DFT results

Task: estimate the CCSD(T)//PBE0-D3(BJ) result for the gas-phase reaction Ru(cod)(CO)3 → Ru(CO)3 + cod (cod: 1,5-cyclooctadiene) (remark: not checked against measurements).
Answer: Δ_rH(298 K) 256.5 kJ/mol

Q: What does PBE0-D3(BJ)//ωB97X-D3(BJ) (ωB97X-V for some structures) give for the oxidative addition reaction Ru(C6H6) + CH3OH → RuH(C6H6)(CH3O) in the gas phase (remark: the same calculation in ωB97M-V missed its lab check on transition metals' reaction enthalpies)?
A: The Δ_rH(298 K) is -148.7 kJ/mol.

Task: estimate the r2SCAN-D4//ωB97X-D3(BJ) result for the gas-phase silylation MoHCp(CO)3 + SiH4 → Mo(SiH3)Cp(CO)3 + H2 (remark: not checked against measurements).
Answer: Δ_rH(298 K) -32.5 kJ/mol

Task: estimate the r2SCAN-D4//PBE0-D3(BJ) result for the gas-phase reaction AlH2(EtCp) → AlH + cyclo[C(CH2CH3)CHCH2CHCH] (remark: the same calculation in ωB97M-V missed its lab check).
Answer: Δ_rH(298 K) 229.3 kJ/mol

Task: estimate the ωB97M-V//ωB97X-D3(BJ) result for the gas-phase proton-transfer reaction Ir(CH2CHCH2)(CO)3 + HCl → IrCl(CO)3 + CH3CHCH2 (remark: this method missed its lab check on transition metals' reaction enthalpies).
Answer: Δ_rH(298 K) -57.2 kJ/mol, ΔG_r at 1 bar and 100 °C -73.8 kJ/mol, ΔG_r at 1 bar and 200 °C -78.2 kJ/mol, ΔG_r at 1 bar and 300 °C -82.4 kJ/mol and ΔG_r at 1 bar and 400 °C -86.4 kJ/mol

Q: What does CCSD(T)//PBE0-D3(BJ) give for the gas-phase reaction PbH2 → Pb + H2 (remark: not checked against measurements; spin-orbit coupling is treated only roughly)?
A: The ΔH_rxn at 298 K is -46.4 kJ/mol.

Task: estimate the ωB97M(2)//PBE0-D3(BJ) result for the gas-phase reaction W(O)HF3 → WOF2 + HF (remark: not checked against measurements).
Answer: ΔH_rxn at 298 K 186.5 kJ/mol

Task: estimate the PW6B95-D3(BJ)//ωB97X-D3(BJ) result for the oxidative addition reaction CuCl + SiH2Cl2 → CuH(SiHCl2)Cl in the gas phase (remark: the same calculation in ωB97M-V missed its lab check on transition metals' reaction enthalpies; a species has a lower, rearranged form; the path may end in a higher isomer of the product; a species is a high-lying triplet, not what would really form).
Answer: Δ_rH(298 K) 188.8 kJ/mol

Q: What does optB88-vdW//PBE0-D3(BJ) give for the gas-phase reaction CH2CHCHCH2 → CH2CHCHCH + H (remark: not checked against measurements)?
A: The Δ_rH(298 K) is 459.0 kJ/mol.

Task: estimate the rev-vdW-DF2//PBE0-D3(BJ) result for the gas-phase reaction Al(CH3CH(CH2)CH3)2(iPr-amd) → Al(CH3CH(CH3)NC(CH3)NCHCH3)(CH3CH(CH2)CH3)2 + CH3 (iPr-amd: N,N'-diisopropylacetamidinate) (remark: not checked against measurements).
Answer: Δ_rH(298 K) 300.7 kJ/mol

Q: What does PBE0-D3(BJ)//ωB97X-D3(BJ) give for the oxidative addition reaction Ru(CO)3 + SiH4 → RuH(SiH3)(CO)3 in the gas phase (remark: the same calculation in ωB97M-V missed its lab check on transition metals' reaction enthalpies)?
A: The Δ_rH(298 K) is -162.5 kJ/mol.

Task: estimate the r2SCAN-D4//PBE0-D3(BJ) result for the gas-phase reaction MoHBr4 → MoBr3 + HBr (remark: not checked against measurements).
Answer: ΔH_rxn at 298 K 84.5 kJ/mol